First-principles data

transition-state theory on HSE06-D3(BJ)//r2SCAN+rVV10 gives the reaction La-O-H* + GaMe3 → La-O-GaMe2* + CH4 (next cycle's ligand exchange; following O-H* + LaCp3 → O-La(C5H5)2* + CpH and then O-La(C5H5)2* + H2O → O-La(C5H5)(OH)* + CpH and then O-La(C5H5)(OH)* + H2O → O-La(OH)2* + CpH; the grafted La is bonded to two O and two OH of the surface) on hydroxylated α-cristobalite SiO2(101) (single silanols, 4.9 OH/nm²) (1.63 nm² surface cell) (remark: r2SCAN+rVV10 missed its lab check on barriers; the starting surface has a lower form) a log10 of the pseudo-first-order rate constant (s⁻¹) for reaction of a free site with the gas at 1 Torr and 300 °C of -0.2, a log10 of the pseudo-first-order rate constant (s⁻¹) for reaction of a free site with the gas at 1 Torr and 400 °C of -0.1, a common logarithm of the rate coefficient in s⁻¹ for reaction from the adsorbed state at T = 100 °C of -4.3, a common logarithm of the rate coefficient in s⁻¹ for reaction from the adsorbed state at T = 200 °C of -0.6, a common logarithm of the rate coefficient in s⁻¹ for reaction from the adsorbed state at T = 300 °C of 1.7 and a common logarithm of the rate coefficient in s⁻¹ for reaction from the adsorbed state at T = 400 °C of 3.4.

transition-state theory on rev-vdW-DF2//r2SCAN+rVV10 predicts that the reaction SiH3Cl(g) → SiH2Cl* + H* (dissociative adsorption) at the two atoms of one dimer (bare Ge and bare Ge) on Ge(001)-(2×1) with all other surface sites capped by Cl (surface cell area 2.56 nm²) (remark: r2SCAN+rVV10 missed its lab check on barriers) has a log10 of the gas-surface reaction rate in s⁻¹ per free site at a reactant gas pressure of 1 Torr and 300 °C of -0.2, a log10 of the gas-surface reaction rate in s⁻¹ per free site at a reactant gas pressure of 1 Torr and 400 °C of 0.1, a log10 of the gas-surface reaction rate in s⁻¹ per free site at a reactant gas pressure of 1 Torr and 500 °C of 0.4, a log10 of the rate coefficient in s⁻¹ for crossing the barrier out of the adsorbed state at 300 °C of 6.6, a log10 of the rate coefficient in s⁻¹ for crossing the barrier out of the adsorbed state at 400 °C of 7.5 and a log10 of the rate coefficient in s⁻¹ for crossing the barrier out of the adsorbed state at 500 °C of 8.1.